DFT results

DFT-HSE06 predicts that cesium substituting for potassium in K2HfTaO6 (space group Fm-3m, no. 225) (1/8 substitution) has an energy of substitution of 1.30 eV.